Calculated properties

PBEsol predicts that As1 In3 P2 (P6₃mc) has a formation energy from the elements of -0.19 eV per atom.